Calculated properties

Task: estimate the r²SCAN+rVV10 result for orthorhombic Y₂LaSb₃ (Immm).
Answer: states at the Fermi level per eV per atom of its element (La 5d) 0.12, states at the Fermi level per eV per atom of its element (La 4f) 0.028, states at the Fermi level per eV per atom of its element (Y 4d) 0.11, states at the Fermi level per eV per atom of its element (Sb 5s) 0.00 and states at the Fermi level per eV per atom of its element (Sb 5p) 0.084

Q: What does r²SCAN give for orthorhombic AgRhMg₄La₂ (Amm2)?
A: The elastic constant (C44) is 20.4 GPa, the elastic constant (C55) is 28.9 GPa and the elastic constant (C66) is 42.1 GPa.

Task: estimate the r²SCAN+U result for CrNb3(PO4)6 (R3).
Answer: electron mass (in the ab plane) 7.2 m_e and electron mass (along c) 7.2 m_e

Q: What does r²SCAN+rVV10 give for monoclinic AuTe₂Br (Cm)?
A: The mean Bader basin volume (Au) is 24.5 Å³, the mean Bader basin volume (Te) is 30.4 Å³ and the mean Bader basin volume (Br) is 33.9 Å³.